First-principles data

Within LDA, the MgAl2(010) surface (space group Cmmm) (6.3 Å thin film) is found to have a work function of 4.08 eV.
Within PBE, the MnP-type PtSi(100) surface (8.5 Å thin film) is found to have a work function of 4.93 eV. As measured, PtSi (Pnma) has a work function of 5.4 eV (approximate mid-value of reported values).